DFT results

## brannerite-type MgV2O6 in C2/m, N on O's site, site 4i at 0.31 0 0.44
r2SCAN with HSE06 band edges results
PL FWHM (300 K, electron capture, initial charge 0): 0.60 eV

## baddeleyite-type hafnia, interstitial K (Kᵢ)
HSE06 hybrid DFT results
remark: further charges may be stable
emission bandwidth at room temperature for hole capture by a center of charge 0: 0.51 eV

## beta-Al2TiO5 in Cmcm, Tb on Ti's site
r2SCAN with HSE06 band edges results
remark: further charges may be stable
PL FWHM (300 K, electron capture, initial charge 0): 0.83 eV

## Ca3Al2Si3O12 in Ia-3d, Al on Si's site
r2SCAN with HSE06 band edges results
remark: further charges may be stable
PL FWHM (300 K, electron capture, initial charge 0): 0.77 eV